Simulation summary

At the r2SCAN+rVV10 level, Mo(CO)6 adsorbed on a full inhibitor layer of 3-hexyne (bound by hexyne → C6H9* + ½ H2; 2.8 per nm²), less one molecule per cell, on pristine (100) surface of TiN (1.78 nm² cell) shows a shortest adsorbate–surface O–Ti distance (O of the adsorbate, Ti of the surface) of 2.13 Å, a shortest adsorbate–surface C–Ti distance (C of the adsorbate, Ti of the surface) of 2.18 Å, a z(Mo, precursor) − z(top heavy atom, undisturbed layer) of -0.9 Å and a net Bader charge of the adsorbed molecule of -1.29 e.